Simulation summary

When the isolated neutral B–Co diatomic system (spin treatment: unrestricted, state: lowest found) is calculated with scalar-relativistic r2SCAN, the mean-square total spin ⟨S²⟩ at a distance of 0.1 Å is 2.00, the mean-square total spin ⟨S²⟩ at a distance of 0.125 Å is 2.00, the mean-square total spin ⟨S²⟩ at a distance of 0.15 Å is 2.00, the mean-square total spin ⟨S²⟩ at a distance of 0.2 Å is 2.00, the mean-square total spin ⟨S²⟩ at a distance of 0.25 Å is 0.00 and the mean-square total spin ⟨S²⟩ at a distance of 0.3 Å is 0.00.
We ran scalar-relativistic r2SCAN on the isolated neutral Ge–Cs diatomic system (spin treatment: unrestricted, state: lowest found) and found that its mean-square total spin ⟨S²⟩ at a distance of 2.2 Å is 0.76, its mean-square total spin ⟨S²⟩ at a distance of 2.4 Å is 0.76, its mean-square total spin ⟨S²⟩ at a distance of 2.6 Å is 3.75 and its mean-square total spin ⟨S²⟩ at a distance of 2.8 Å is 3.75.